{"compound": "ordered In0.25Ga0.75Se0.5S0.5", "space_group": "P3m1, trigonal", "method": "r2SCAN with independent particles and rev-vdW-DF2's gap", "high-frequency dielectric constant ε∞ in the independent-particle approximation": 8.19, "difference in optical absorption threshold between polarizations [eV]": 1.09}